First-principles data

1. MnAuSe2 (P63/mmc), (11-20) surface: DFT-r2SCAN surface energy 0.39 J/m²
2. monoclinic RhTm₂Ge₂ (C2/m, no. 12), (001) surface plane: DFT-r2SCAN surface energy 1.25 J/m²
3. trigonal Os₂WNb₅ (P3₁21, no. 152), (01-12) surface plane: DFT-r2SCAN surface energy 3.10 J/m²
4. orthorhombic GaLiSe₂ (Pmc2₁, no. 26), (010) surface plane: r2SCAN+rVV10 surface energy 0.32 J/m²